Simulation summary

(01-15)-oriented AlGe₈Sb surface (space group No. 160) / r²SCAN+rVV10 / surface energy 1.12 J/m²
(100)-oriented PbSn₂GeTe₄ surface (space group No. 8) / r²SCAN+rVV10 / surface energy 0.38 J/m²
Ge4SiS6 (space group Cc), (20-1) surface / r²SCAN+rVV10 (remark: may be polar) / surface energy 0.26 J/m²
B2NOF7 (space group P1), (121) surface / r²SCAN+rVV10 / surface energy 0.21 J/m²
CsRbCd2MnTe4 (space group Ima2), (100) surface / r²SCAN+rVV10 / surface energy 0.29 J/m²
(010)-oriented CuNOF₆ surface (space group No. 5) / r²SCAN+U+rVV10 (remark: perhaps lowered by a distortion) / surface energy 0.11 J/m²
(10-11)-oriented aluminium perrhenate surface (space group No. 146) / r2SCAN (remark: may be polar) / surface energy 0.44 J/m²
(001)-oriented SrTiPd₂Bi₂ surface (space group No. 122) / r2SCAN (remark: may be polar) / surface energy 0.85 J/m²